Calculations on a free-standing 2D crystal of W2MoTe4Se2 with r²SCAN yield a CBM effective mass of 0.41 m_0.